Compound	Symmetry	System	Method	Remark	Highest zone-center phonon frequency [cm-1]
Ni2AuIO6	R3	-	PBEsol	without LO-TO splitting	512
Ti2PSn	P6_3/mmc	-	vdW-DF2	without LO-TO splitting	366
UPd4Sn intermetallic	F-43m	-	PBEsol	without LO-TO splitting	303
Sc4Ru intermetallic	R-3m	-	SevenNet-0 (machine-learned potential)	without LO-TO splitting	216
calcium yttrium oxide (Ca2YO3)	P-3m1	-	MACE-MPA-0 (machine-learned potential)	without LO-TO splitting	370
Mn2Fe3Co2 intermetallic	I4mm	-	MEAM (force field)	without LO-TO splitting	260
Pt2NiAg3	C2/m	-	PET-OMat-S (machine-learned potential)	without LO-TO splitting	197
C2H2BClF3N	P-1	under 1 GPa	r²SCAN+D3(BJ)	without LO-TO splitting	3162
chromium silicide (Cr5Si)	Cmmm	-	SevenNet-l3i5 (machine-learned potential)	without LO-TO splitting	342
CrCd3 intermetallic	Pm-3m	-	WC	not the ground state; without LO-TO splitting	172
uranium silver silicide (UAg2Si2)	I4/mmm	-	PBEsol	without LO-TO splitting	478
Mn5Co6Ga intermetallic	Cmmm	-	r²SCAN	without LO-TO splitting	315